Computed values

An O atom (bonded to 1 In and 2 Ga at 1.85 to 2.21 Å) in amorphous mixed oxide of indium, gallium and zinc in the atomic proportions 3:1:1 (defect-free, quenched sample 6) was studied in r2SCAN with semicore states (remark: such values missed their lab check; a learned potential made the glass), where its ¹⁷O C_Q equals 3.39 MHz.
Within DFT-HSE06, S on Te's site in free-standing monolayer 2H-WTe2 is found to have a lowest-energy charge state for a mid-gap Fermi level of 0.00 e and an only thermodynamically stable charge state of 0.00 e.